Q: What does r2SCAN+rVV10 give for a Si dangling bond (backed by two Si and one Ge) near the interface of SiO2 on Si0.5Ge0.5(001) strained to Si (0.8 Å into the Si0.5Ge0.5 from interface 2, total charge 0, reaction: Si-H + HF → Si-F + H2) (remark: one path at one site in one model; the reactants have a lower arrangement; not checked against measurements)?
A: The E_rel of the initial state (ref. charge-neutral passivated site alone and free HF) is -0.19 eV.